crystal	case	functional	remark	result
MeNH2 adsorbed on Ru(0001), with a full layer of H in fcc hollows	coverage 0.99 per nm², intact	rev-vdW-DF2	not checked against measurements	adsorption energy (negative if bound) -0.53 eV
alpha-aluminum(III) oxide	Os substitutional on Al, μ_tot(q = -2) = 1 μB, μ_tot(q = -3) = 0 μB	HISS	one charge is never the lowest (negative U); a lower electronic state was found; one vibration describes it poorly; such values missed their lab check	Huang Rhys factor (charge -2, from the geometry of charge -3) 69; effective phonon energy (charge -2, along the -2/-3 configuration coordinate) 40 meV; Huang Rhys factor (charge -3, from the geometry of charge -2) 60; effective phonon energy (charge -3, along the -2/-3 configuration coordinate) 49 meV
methylated amorphous SiO2 (a model of SiOCH), with 2.8 Si-CH3 and 1.4 OH per nm²	tricarbonyl(trimethylenemethane)ruthenium adsorbed on a full inhibitor layer of butyl(dimethylamino)dimethylsilane (bound by SiMe2(nBu)(NMe2) + H* → SiC6H15* + C2H7N; 0.7 per nm²), 1.45 nm² cell, gas at 10 Pa	transition-state theory on HSE06-D3(BJ)//r2SCAN+rVV10	not checked against measurements; one patch of a glass that a learned potential made; the slab may have a lower form; with estimated vibrations	log10 of the equilibrium fractional coverage by the intact molecule, ignoring reactions (250 °C) -8.0
AuCd-type MoIr	crystal structure from r2SCAN, cell edges b, a, c in order of increasing length	LAK + Boltzmann transport with a constant relaxation time	the same calculation in r2SCAN missed its lab check on Hall coefficients for a constant mean free path	ordinary weak-field Hall coefficient at 295 K (negative if electron-like) (field along a) 2.16 ×10⁻¹⁰ m³/C; ordinary weak-field Hall coefficient at 295 K (negative if electron-like) (field along b) 2.56 ×10⁻¹⁰ m³/C; ordinary weak-field Hall coefficient at 295 K (negative if electron-like) (field along c) 1.28 ×10⁻¹⁰ m³/C; ordinary weak-field Hall coefficient at 295 K (negative if electron-like) (averaged over directions) 2.00 ×10⁻¹⁰ m³/C
bare W(110)	reaction Mo(CO)6 → Mo(CO)5* + CO* (dissociative adsorption), 1.13 nm² cell	r2SCAN+rVV10	not checked against measurements	adsorption energy before reaction (negative if bound) -5.29 eV; reaction energy (from the separated reactants to the product) -5.99 eV
TiN(100) (clean surface)	reaction [C6H6N]* + Mo(C6H6)2 → [C6H6N]Mo(C6H6)* + C6H6 at a full inhibitor layer of aniline (bound by aniline → C6H6N* + ½ H2; 4.5 per nm²), less one molecule per cell,, in-plane cell area 1.78 nm²	r2SCAN+rVV10	not checked against measurements; an unconfirmed saddle; other bonds change too	activation barrier (from the adsorbed state) 2.06 eV
Sc-doped rutile TiO2 with 1 Sc replacing Ti and 1 interstitial H per 8 formula units	minimum-energy configuration among those tried, relaxed to σ = 0, SG P1, ideal rutile axes a ≤ b, one domain, 0 K, constant strain	r2SCAN+rVV10 with PBEsol's Born charges and ε∞	this method missed its lab check; undoped rutile TiO2 comes out much too soft	lowest principal static permittivity 54.4; middle principal static permittivity 85.0; highest principal static permittivity 118
*AlH3F → *AlH2F + *H on the Al/Ir-terminated IrAl(110) facet	-	r2SCAN+rVV10//rev-vdW-DF2	the same calculation in rev-vdW-DF2 missed its lab check; the barrier may be too low, as DFT didn't follow the whole path	activation barrier from the adsorbed reactant 0.22 eV